AlBN2 (Pmc21), (010) surface, 15.0 Å film by HSE06@PBE → theoretical minimum direct band gap 3.339 eV
CuAu-ordered AlInAs$_2$, at a (001) biaxial strain of +2.4%, indices referred to the ordered structure's axes by DFT-PBEsol → theoretical largest energy gap near the Fermi level 0.591 eV, theoretical electronic gap between occupied and empty levels 0.591 eV
Sn$_2$CGe (Pmn2$_1$), (100) slab, film thickness 5.8 Å by DFT (LDA) → WF 4.62 eV
PbCdTe$_2$ (R$\bar{3}$m) by optB86b-vdW → density of states N(E) averaged over approximately E$_F$ ± 0.4 eV 0.159 states/eV per atom